Simulation summary

Formula	Symmetry	System	Method	Remark	Result	measured
IrPtGa6	P-6m2	at 4 GPa	vdW-DF	-	DOS within ~0.2 eV of EF 0.360 states/eV per atom	-
Fe3AlH	Pm-3m	-0.8% uniaxial strain along [110]	MACE-MPA-0 (machine-learned potential)	-	atomic volume 9.8 Å³/atom	-
CaGaGeH	P3m1	+2% biaxial strain in the (0001) plane	PBEsol	without LO-TO splitting	maximum zone-center phonon frequency (no LO-TO splitting) 1180 1/cm	-
SrPbZrTiO6	Pmm2, #25	-	PBEsol	doubtful	average electron effective mass 0.75 m_0	-
V4MnB2Ge	I4/mcm	-	PBE	-	formation enthalpy -0.56 eV atom⁻¹	-
NbSi3C4	P-4m2, #115	-	PBEsol	-	mass density 4.149 g/cm^3; mean nearest-neighbour distance 1.920 Å; a 3.134 Å; c-axis length 9.179 Å; mean bond length between the Nb site and its 4 nearest neighbours 2.070 Å	-
Ba2InVO6	P4/mmm, #123	-	PET-OMAD-S (machine-learned potential)	without LO-TO splitting	maximum zone-center phonon frequency (no LO-TO splitting) 735 1/cm	-
La2Pt3Pd3	P-4m2, #115	-	PET-OMAD-S (machine-learned potential)	-	formation enthalpy -0.69 eV atom⁻¹	-
C15 NbCr2	Fd-3m, #227	(111) biaxial strain, ε = -2%	PBE	-	a 6.900 Å; mass density 7.972 g/cm^3; mean nearest-neighbour distance 2.556 Å; shortest Nb–neighbor distance in the first coordination shell 2.824 Å; maximum first-shell bond length around niobium 3.067 Å; strain along the (111) plane normal 2.166 %	unstrained NbCr2 (C15, Fd-3m): density 7.7 g/cm³ (298 K); unstrained NbCr2 (MgCu2 type, Fd-3m): a = 6.986 Å
WMoTe4	P-6m2, #187	-	GW (G₀W₀@PBE)	-	calculated minimum direct energy gap 1.252 eV	-
TaNb2WP4	R3m, #160	-	PET-OMAD-S (machine-learned potential)	without LO-TO splitting	maximum zone-center phonon frequency (no LO-TO splitting) 420 1/cm	-
KPb2Br5	I4/mcm, #140	-	PBEsol	-	elastic stiffness constant C13 10.61 GPa; elastic stiffness constant C33 21.61 GPa; elastic stiffness constant C44 8.88 GPa; VRH Poisson's ratio 0.263; aggregate compressional wave velocity VP 2.420 km/s; polycrystalline shear wave velocity 1.372 km/s	-
Zr6Co6CuZn16	Fm-3m, #225	-	PBE	-	a 12.02 Å	-
La2RuAlO6	P4/mmm, #123	at 4 gigapascals	LDA	-	atomic volume 10.9 Å³/atom	-
LiTlCl3	Fm-3m	-	LDA	-	wavenumber of the lowest-lying optical phonon at the Brillouin zone centre (negative if imaginary) -176.2 1/cm	-
Bi3SbTe6	-	atomically thin sheet, isotropic in-plane strain of +0.8%	MS2	-	valence band maximum below the vacuum level 5.35 eV	-